DFT results

When free carriers (electrons) in NdZnAsO (P4/nmm) is calculated with HSE06, the Seebeck coefficient at 900 K and a carrier concentration of 1e+18 cm⁻³ is -595 μV/K, the Seebeck coefficient at 900 K and a carrier concentration of 1e+19 cm⁻³ is -400 μV/K, the Seebeck coefficient at 900 K and a carrier concentration of 1e+20 cm⁻³ is -226 μV/K and the Seebeck coefficient at 900 K and a carrier concentration of 1e+21 cm⁻³ is -99 μV/K.
When electrons in BaHBr (P4/nmm) is calculated with HSE06 + SOC, the Seebeck coefficient at 900 K and a carrier concentration of 1e+18 cm⁻³ is -553 μV/K, the Seebeck coefficient at 900 K and a carrier concentration of 1e+19 cm⁻³ is -356 μV/K and the Seebeck coefficient at 900 K and a carrier concentration of 1e+20 cm⁻³ is -171 μV/K.
We ran r²SCAN + SOC on hole-type charge carriers in xenotime yttrium orthophosphate (I41/amd) and found that its Seebeck coefficient at 900 K and a carrier concentration of 1e+18 cm⁻³ is 865 μV/K, its Seebeck coefficient at 900 K and a carrier concentration of 1e+19 cm⁻³ is 667 μV/K, its Seebeck coefficient at 900 K and a carrier concentration of 1e+20 cm⁻³ is 469 μV/K and its Seebeck coefficient at 900 K and a carrier concentration of 1e+21 cm⁻³ is 278 μV/K.
When hole-type charge carriers in Ge3Te2Se (P-3m1) is calculated with r²SCAN + SOC (remark: The undoped crystal's own electrons and holes change the coefficient by 10 μV/K or more up to 10¹⁸ per cm³ at 300 K, up to 10¹⁹ at 600 K and up to 10²⁰ at 900 K, and the second set's often at heavier doping and lower temperature too. Those values hang on the gap, and on giving electrons and holes the same relaxation time. r2SCAN usually makes a gap too narrow. HSE06 gives these bands a gap of 0.29 eV), the Seebeck coefficient at 900 K and a carrier concentration of 1e+18 cm⁻³ is 51 μV/K, the Seebeck coefficient at 900 K and a carrier concentration of 1e+19 cm⁻³ is 97 μV/K, the Seebeck coefficient at 900 K and a carrier concentration of 1e+20 cm⁻³ is 192 μV/K and the Seebeck coefficient at 900 K and a carrier concentration of 1e+21 cm⁻³ is 95 μV/K.
When hole-type charge carriers in NdBi2O4I (P4/mmm) is calculated with r²SCAN + SOC, the Seebeck coefficient at 900 K and a carrier concentration of 1e+18 cm⁻³ is 729 μV/K, the Seebeck coefficient at 900 K and a carrier concentration of 1e+19 cm⁻³ is 538 μV/K, the Seebeck coefficient at 900 K and a carrier concentration of 1e+20 cm⁻³ is 340 μV/K and the Seebeck coefficient at 900 K and a carrier concentration of 1e+21 cm⁻³ is 153 μV/K.
We ran r²SCAN + SOC on free carriers (electrons) in kukharenkoite-(La) (Ba2La(CO3)3F) (remark: The electrons are so heavy that they may hop rather than move in bands, which the calculation assumes) and found that its Seebeck coefficient at 900 K and a carrier concentration of 1e+18 cm⁻³ is -912 μV/K, its Seebeck coefficient at 900 K and a carrier concentration of 1e+19 cm⁻³ is -715 μV/K, its Seebeck coefficient at 900 K and a carrier concentration of 1e+20 cm⁻³ is -517 μV/K and its Seebeck coefficient at 900 K and a carrier concentration of 1e+21 cm⁻³ is -318 μV/K.
We ran r²SCAN + SOC on free carriers (electrons) in KMgBi intermetallic (P4/nmm) (remark: The undoped crystal's own electrons and holes change the coefficient by 10 μV/K or more up to 10¹⁸ per cm³ at 900 K, and the second set's often at heavier doping and lower temperature too. Those values hang on the gap, and on giving electrons and holes the same relaxation time. r2SCAN usually makes a gap too narrow. HSE06 gives these bands a gap of 0.46 eV) and found that its Seebeck coefficient at 900 K and a carrier concentration of 1e+18 cm⁻³ is -239 μV/K, its Seebeck coefficient at 900 K and a carrier concentration of 1e+19 cm⁻³ is -162 μV/K and its Seebeck coefficient at 900 K and a carrier concentration of 1e+20 cm⁻³ is -92 μV/K.
When free carriers (electrons) in silver magnesium aluminum sulfide (AgMg2AlS4) (I-42m) is calculated with r²SCAN + SOC, the Seebeck coefficient at 900 K and a carrier concentration of 1e+18 cm⁻³ is -470 μV/K, the Seebeck coefficient at 900 K and a carrier concentration of 1e+19 cm⁻³ is -276 μV/K and the Seebeck coefficient at 900 K and a carrier concentration of 1e+20 cm⁻³ is -115 μV/K.